Simulation summary

According to r2SCAN and r2SCAN+rVV10, ordered ZrSe1.5S1.5 in Pm, no. 6 (remark: signs depend on the cell's orientation) has an ionic Pockels tensor component r11^ion of 0.46 pm/V, an ionic Pockels tensor component r51^ion of -0.01 pm/V, an ionic Pockels tensor component r13^ion of -0.12 pm/V, an ionic Pockels tensor component r31^ion of 0.16 pm/V, an ionic Pockels tensor component r33^ion of 0.45 pm/V and an ionic Pockels tensor component r53^ion of 0.10 pm/V. According to r2SCAN, benitoite-type TlGe3TaO9 (remark: signs depend on the cell's orientation) has an ionic Pockels tensor component r22^ion of -5.19 pm/V. At the r2SCAN level, Ba5Sc6O14 in Cmc2_1, no. 36 (remark: signs depend on the cell's orientation) shows an ionic Pockels tensor component r42^ion of 1.67 pm/V, an ionic Pockels tensor component r13^ion of -0.94 pm/V, an ionic Pockels tensor component r51^ion of -0.40 pm/V, an ionic Pockels tensor component r23^ion of 0.40 pm/V and an ionic Pockels tensor component r33^ion of -0.43 pm/V. According to r2SCAN and r2SCAN+rVV10, selenium disulfide in P1, no. 1 (remark: signs depend on the cell's orientation) has an ionic Pockels tensor component r62^ion of 2.43 pm/V, an ionic Pockels tensor component r21^ion of 0.91 pm/V, an ionic Pockels tensor component r22^ion of 1.29 pm/V, an ionic Pockels tensor component r52^ion of -0.62 pm/V, an ionic Pockels tensor component r63^ion of -0.08 pm/V and an ionic Pockels tensor component r41^ion of -0.11 pm/V. According to r2SCAN, Sr3GeO5 in I4cm, no. 108 (remark: signs depend on the cell's orientation) has an ionic Pockels tensor component r13^ion of 3.95 pm/V, an ionic Pockels tensor component r33^ion of -1.72 pm/V and an ionic Pockels tensor component r51^ion of 0.99 pm/V. At the r2SCAN level, BaTaVO6 in P3, no. 143 (remark: signs depend on the cell's orientation) shows an ionic Pockels tensor component r51^ion of 3.41 pm/V, an ionic Pockels tensor component r22^ion of 1.91 pm/V, an ionic Pockels tensor component r11^ion of -1.86 pm/V, an ionic Pockels tensor component r13^ion of 1.32 pm/V, an ionic Pockels tensor component r33^ion of 1.87 pm/V and an ionic Pockels tensor component r41^ion of -0.03 pm/V. According to r2SCAN, ordered Mg0.5Zn0.5S in P3m1, no. 156 (remark: signs depend on the cell's orientation) has an ionic Pockels tensor component r22^ion of 0.53 pm/V, an ionic Pockels tensor component r13^ion of 0.00 pm/V, an ionic Pockels tensor component r51^ion of 0.13 pm/V and an ionic Pockels tensor component r33^ion of -0.30 pm/V. At the r2SCAN level, KSb4F13 in I-4 (remark: signs depend on the cell's orientation) shows an ionic Pockels tensor component r63^ion of 8.83 pm/V, an ionic Pockels tensor component r13^ion of -7.22 pm/V, an ionic Pockels tensor component r51^ion of -5.25 pm/V and an ionic Pockels tensor component r41^ion of -0.49 pm/V. At the r2SCAN level, RbCd(NO2)3 in R3, no. 146 (remark: signs depend on the cell's orientation) shows an ionic Pockels tensor component r33^ion of -0.34 pm/V, an ionic Pockels tensor component r13^ion of 0.04 pm/V, an ionic Pockels tensor component r51^ion of -0.24 pm/V, an ionic Pockels tensor component r41^ion of -1.07 pm/V, an ionic Pockels tensor component r11^ion of -0.01 pm/V and an ionic Pockels tensor component r22^ion of -0.05 pm/V. At the r2SCAN level, BaCa2Y6O12 in P-6 (remark: signs depend on the cell's orientation) shows an ionic Pockels tensor component r11^ion of -0.08 pm/V and an ionic Pockels tensor component r22^ion of 0.00 pm/V. At the r2SCAN level, Ga5P3Se3 in Pmm2, no. 25 (remark: signs depend on the cell's orientation) shows an ionic Pockels tensor component r51^ion of -0.14 pm/V, an ionic Pockels tensor component r13^ion of -0.15 pm/V, an ionic Pockels tensor component r42^ion of 0.57 pm/V, an ionic Pockels tensor component r23^ion of 0.61 pm/V and an ionic Pockels tensor component r33^ion of 0.20 pm/V. At the r2SCAN level, Ga2TiO5 in P2_1, no. 4 (remark: signs depend on the cell's orientation) shows an ionic Pockels tensor component r22^ion of -1.21 pm/V, an ionic Pockels tensor component r43^ion of -0.76 pm/V, an ionic Pockels tensor component r52^ion of -1.01 pm/V, an ionic Pockels tensor component r61^ion of -0.69 pm/V, an ionic Pockels tensor component r41^ion of 0.27 pm/V and an ionic Pockels tensor component r12^ion of 0.05 pm/V. According to r2SCAN, BaGeSi3O9 in P-6c2, no. 188 (remark: signs depend on the cell's orientation) has an ionic Pockels tensor component r22^ion of -0.87 pm/V. At the r2SCAN level, Mg4B6O12S in I-43m, no. 217 (remark: signs depend on the cell's orientation) shows an ionic Pockels tensor component r41^ion of 0.43 pm/V. According to r2SCAN and r2SCAN+rVV10, ZnBeTe2 in P-4m2, no. 115 (remark: signs depend on the cell's orientation) has an ionic Pockels tensor component r51^ion of -0.06 pm/V and an ionic Pockels tensor component r13^ion of -0.39 pm/V. According to r2SCAN, zinc tantalate in Imm2, no. 44 (remark: signs depend on the cell's orientation) has an ionic Pockels tensor component r33^ion of 11.5 pm/V, an ionic Pockels tensor component r42^ion of -13.3 pm/V, an ionic Pockels tensor component r51^ion of 4.14 pm/V, an ionic Pockels tensor component r23^ion of 0.37 pm/V and an ionic Pockels tensor component r13^ion of 0.33 pm/V. According to r2SCAN and r2SCAN+rVV10, AgAlTeSe in I212121 (remark: signs depend on the cell's orientation) has an ionic Pockels tensor component r41^ion of -1.08 pm/V, an ionic Pockels tensor component r52^ion of -0.60 pm/V and an ionic Pockels tensor component r63^ion of -0.59 pm/V. At the r2SCAN and r2SCAN+rVV10 level, PS3F in Pc, no. 7 (remark: signs depend on the cell's orientation) shows an ionic Pockels tensor component r11^ion of -4.33 pm/V, an ionic Pockels tensor component r21^ion of 1.06 pm/V, an ionic Pockels tensor component r42^ion of 1.83 pm/V, an ionic Pockels tensor component r33^ion of -0.39 pm/V, an ionic Pockels tensor component r51^ion of -0.55 pm/V and an ionic Pockels tensor component r62^ion of -0.01 pm/V. According to r2SCAN, ordered Ba0.25Sr2.75AlO4F in P422, no. 89 (remark: signs depend on the cell's orientation) has an ionic Pockels tensor component r41^ion of 0.19 pm/V. At the r2SCAN level, BeCN2 in I-4m2, no. 119 (remark: signs depend on the cell's orientation) shows an ionic Pockels tensor component r13^ion of -0.13 pm/V and an ionic Pockels tensor component r51^ion of -0.62 pm/V. According to r2SCAN and r2SCAN+rVV10, CaAg2SiSe4 in I222, no. 23 (remark: signs depend on the cell's orientation) has an ionic Pockels tensor component r63^ion of 1.74 pm/V, an ionic Pockels tensor component r41^ion of 1.65 pm/V and an ionic Pockels tensor component r52^ion of 0.89 pm/V. According to r2SCAN, KNaTeO3·3H2O in P31c, no. 159 (remark: signs depend on the cell's orientation) has an ionic Pockels tensor component r13^ion of 0.97 pm/V, an ionic Pockels tensor component r33^ion of 0.47 pm/V, an ionic Pockels tensor component r51^ion of 0.78 pm/V and an ionic Pockels tensor component r11^ion of -0.02 pm/V. At the r2SCAN level, ordered CuBSe0.5S1.5 in C2, no. 5 (remark: signs depend on the cell's orientation) shows an ionic Pockels tensor component r12^ion of -0.38 pm/V, an ionic Pockels tensor component r52^ion of 0.16 pm/V, an ionic Pockels tensor component r32^ion of 0.13 pm/V, an ionic Pockels tensor component r63^ion of 0.11 pm/V, an ionic Pockels tensor component r61^ion of -0.11 pm/V and an ionic Pockels tensor component r43^ion of -0.16 pm/V. According to r2SCAN and r2SCAN+rVV10, B2S2O9 in C2, no. 5 (remark: signs depend on the cell's orientation) has an ionic Pockels tensor component r32^ion of 0.33 pm/V, an ionic Pockels tensor component r61^ion of -0.07 pm/V, an ionic Pockels tensor component r43^ion of 0.11 pm/V, an ionic Pockels tensor component r12^ion of 0.02 pm/V, an ionic Pockels tensor component r41^ion of -0.04 pm/V and an ionic Pockels tensor component r22^ion of -0.26 pm/V.